First-principles data

When gallium on the zirconium site in monoclinic zirconia (+2 charge state, S = 3/2, symmetry close to C1) is calculated with PBEsol on HSE06 geometries (remark: a lower, rearranged state exists), the total net spin on gallium atoms is -0.01 electrons, the total net spin on oxygen atoms is 3.10 electrons and the total net spin on zirconium atoms is -0.09 electrons.
When lithium on the zinc site neighboring lithium on the zinc site in IGZO (#10) (Ga and Zn arranged in rows, -1 charge state, total spin 1/2, symmetry close to Cs) is calculated with DD-PBE0 on HSE06 geometries, the total net spin on gallium atoms is -0.01 electrons, the total net spin on indium atoms is 0.00 electrons, the total net spin on lithium atoms is -0.01 electrons, the total net spin on oxygen atoms is 1.02 electrons and the total net spin on zinc atoms is 0.00 electrons.
When tantalum on the gallium site in zinc-blende gallium phosphide (#216) (0 charge state, spin-1, nearly tetrahedral (Td)) is calculated with r²SCAN on HSE06 geometries, the total net spin on gallium atoms is 0.33 electrons, the total net spin on phosphorus atoms is 0.34 electrons and the total net spin on tantalum atoms is 1.32 electrons.
When a gallium-site vacancy neighboring hafnium on the gallium site in beta-gallium oxide (q = -1, S = 1/2, at the Ga site with 4 O neighbors (avg. 1.84 Å) and the Ga site with 4 O neighbors (avg. 1.84 Å), approximately Cs symmetry) is calculated with DD-PBE0 on HSE06 geometries (remark: this charge is never the stable one), the total net spin on gallium atoms is -0.02 electrons, the total net spin on hafnium atoms is 0.00 electrons and the total net spin on oxygen atoms is 1.02 electrons.
We ran PBEsol on HSE06 geometries on a gallium-site vacancy neighboring manganese on the gallium site in hexagonal gallium nitride (-3 charge state, spin-2, near-Cs symmetry) (remark: may be spin-contaminated) and found that its total net spin on gallium atoms is 0.16 electrons, its total net spin on manganese atoms is 3.62 electrons and its total net spin on nitrogen atoms is 0.22 electrons.